Simulation summary

## LaNi2In (R-3m, #166)
PBEsol results
volume per atom: 19.4 Å³ per atom

## CsHgInBr6 (P312)
r²SCAN+D3(BJ)-ATM results
volume per atom: 39.3 Å³ per atom

## Ga4AlAs3N2 (C2, #5)
LDA results
volume per atom: 16.8 Å³ per atom

## NaSrSb (F-43m)
LDA results
volume per atom: 34.6 Å³ per atom